{"compound": "InGaAlSb3", "space_group": "#156", "method": "DFT-LDA", "remark": "without LO-TO splitting", "highest-frequency Γ mode without LO–TO splitting [cm^-1]": 319}
{"compound": "ordered Ga0.5Al0.5As", "space_group": "#8", "method": "GGA-PBEsol", "electron effective mass m* [m_0]": 0.09}
{"compound": "Nb2CAs MAX phase", "space_group": "#194", "method": "AM05", "near-Fermi-level density of states (DOS, window half-width ≈ 0.2 eV) [states/eV per atom]": 0.369}
{"compound": "ordered AlAs0.75Sb0.25", "space_group": "#160", "method": "GGA-PBEsol", "C13 [GPa]": 35.26, "C33 [GPa]": 130.3, "C44 [GPa]": 31.39, "Poisson's ratio (Voigt–Reuss–Hill average)": 0.270, "calculated Vickers hardness (empirical relation) [GPa]": 5.429, "aggregate compressional wave velocity V_P [km/s]": 5.437}